Task: estimate the MS2 result for a sheet of MoReS4.
Answer: density of electronic states g(E) within roughly 0.2 eV on either side of the Fermi level 0.540 states/eV per atom

Q: What does WC give for MnFePtNi in Pmmm (uniaxial strain ∥ [100]: +2.4%)?
A: The density of electronic states g(E) within roughly 0.2 eV on either side of the Fermi level is 1.189 states/eV per atom, the DOS spin polarization near EF is -22.21 % and the largest local magnetic moment (spin contribution) is 3.217 Bohr magnetons.

Task: estimate the WC result for Ta2SiGe in Pmm2 (+1% uniaxial strain along [010]).
Answer: density of electronic states g(E) within roughly 0.2 eV on either side of the Fermi level 0.357 states/eV per atom and mean Fermi speed 7.062 10⁵ m/s

Task: estimate the RPBE result for Li₂Co₃Ni₃C₂ in P-4m2 (in the Mg₂Co₃Ni₃C₂ lattice).
Answer: density of electronic states g(E) within roughly 0.2 eV on either side of the Fermi level 0.792 states/eV per atom, DOS spin polarization near EF -40.92 % and largest local magnetic moment (spin contribution) 0.632 Bohr magnetons

Task: estimate the PBEsol result for AgCoO2 in P4/mmm (remark: not the ground state).
Answer: density of electronic states g(E) within roughly 0.2 eV on either side of the Fermi level 1.013 states/eV per atom, mean Fermi speed 2.199 10⁵ m/s, DOS spin polarization near EF -68.13 % and largest local magnetic moment (spin contribution) 2.562 Bohr magnetons

Task: estimate the PBE result for BaCaCd4Sb4 in P2/m.
Answer: density of electronic states g(E) within roughly 0.2 eV on either side of the Fermi level 0.030 states/eV per atom

Q: What does PBEsol give for CoNiSi₂ in P2₁ (uniaxial strain ∥ [100]: -2.4%)?
A: The density of electronic states g(E) within roughly 0.2 eV on either side of the Fermi level is 0.393 states/eV per atom, the strain energy Es is 5.141 meV/atom and the tension-positive uniaxial stress is -6.508 GPa.

Task: estimate the PBE result for Be5Pd in F-43m (-1% biaxial strain in the (110) plane).
Answer: density of electronic states g(E) within roughly 0.2 eV on either side of the Fermi level 0.148 states/eV per atom, strain energy Es 2.110 meV/atom and mean biaxial stress (tension positive) -3.777 GPa

Q: What does revTPSS give for Ba₂BiNbO₆ in P4/mmm?
A: The density of electronic states g(E) within roughly 0.2 eV on either side of the Fermi level is 0.119 states/eV per atom.

Q: What does BLYP give for monoclinic trinickel tetraselenide (+3% equibiaxial strain in (010))?
A: The density of electronic states g(E) within roughly 0.2 eV on either side of the Fermi level is 0.752 states/eV per atom, the strain energy Es is 9.925 meV/atom and the mean biaxial stress (tension positive) is 2.451 GPa.

Q: What does PBEsol give for Mn₂SSe in P3m1 (+0.8% equibiaxial strain in (10-10)) (remark: not the ground state; doubtful)?
A: The density of electronic states g(E) within roughly 0.2 eV on either side of the Fermi level is 0.418 states/eV per atom and the DOS spin polarization near EF is -40.32 %.

Q: What does rVV10 give for NbMoTe₄ in Cm?
A: The density of electronic states g(E) within roughly 0.2 eV on either side of the Fermi level is 0.627 states/eV per atom.

Task: estimate the PBEsol result for Na₂ZrWS₄ in P-6m2 (+1% equibiaxial strain in (11-20)).
Answer: density of electronic states g(E) within roughly 0.2 eV on either side of the Fermi level 0.714 states/eV per atom

Q: What does PBEsol give for a freestanding sheet of Ti₂S₃Se (in the Mo₂S₃Se lattice) (remark: doubtful)?
A: The density of electronic states g(E) within roughly 0.2 eV on either side of the Fermi level is 0.291 states/eV per atom.

Q: What does PBE give for In₂AuP₃ in P3m1?
A: The density of electronic states g(E) within roughly 0.2 eV on either side of the Fermi level is 0.495 states/eV per atom.

Q: What does PBE give for antiperovskite Co₃InN (uniaxial strain ∥ [111]: +2%)?
A: The density of electronic states g(E) within roughly 0.2 eV on either side of the Fermi level is 0.584 states/eV per atom, the DOS spin polarization near EF is -41.45 %, the largest local magnetic moment (spin contribution) is 0.974 Bohr magnetons, the strain energy Es is 3.078 meV/atom and the tension-positive uniaxial stress is 4.564 GPa.

Q: What does PW91 give for iron monostannide in P6/mmm (in the FeGe lattice)?
A: The density of electronic states g(E) within roughly 0.2 eV on either side of the Fermi level is 0.847 states/eV per atom, the DOS spin polarization near EF is -65.10 % and the largest local magnetic moment (spin contribution) is 1.266 Bohr magnetons.
In the lab, unstrained FeSn (hexagonal, P6/mmm) shows an ordered moment of 1.5 μB (for Fe, neutron diffraction).

Q: What does LDA give for CoPd in R-3m (at 6 GPa)?
A: The density of electronic states g(E) within roughly 0.2 eV on either side of the Fermi level is 1.056 states/eV per atom, the mean Fermi speed is 3.668 10⁵ m/s, the DOS spin polarization near EF is -72.74 % and the largest local magnetic moment (spin contribution) is 1.897 Bohr magnetons.
Experiment gives CoPd (phase not stated) at ambient pressure an ordered moment of 1.97 μB (for Co, neutron diffraction).

Q: What does PBE give for A15 Nb₃Ga in Pm-3n?
A: The density of electronic states g(E) within roughly 0.2 eV on either side of the Fermi level is 1.422 states/eV per atom.

Q: What does rev-vdW-DF2 give for AlHfGeN in P-6m2 (at 1.5 GPa)?
A: The density of electronic states g(E) within roughly 0.2 eV on either side of the Fermi level is 0.211 states/eV per atom.

Q: What does PW91 give for Hg₂STe in R-3m (at 3 GPa)?
A: The density of electronic states g(E) within roughly 0.2 eV on either side of the Fermi level is 0.506 states/eV per atom and the mean Fermi speed is 6.211 10⁵ m/s.

Q: What does PBE give for MnCdSn2O6 in R3 (on the lattice of CaCdSn2O6) (remark: doubtful)?
A: The density of electronic states g(E) within roughly 0.2 eV on either side of the Fermi level is 0.040 states/eV per atom and the DOS spin polarization near EF is 80.67 %.

Q: What does rSCAN give for Hf₂SSeTe₂ in P3m1?
A: The density of electronic states g(E) within roughly 0.2 eV on either side of the Fermi level is 0.123 states/eV per atom.

Q: What does LDA give for gamma-TiCu (+0.75% equibiaxial strain in (001))?
A: The density of electronic states g(E) within roughly 0.2 eV on either side of the Fermi level is 0.612 states/eV per atom, the mean Fermi speed is 3.867 10⁵ m/s, the strain energy Es is 0.932 meV/atom and the mean biaxial stress (tension positive) is 1.484 GPa.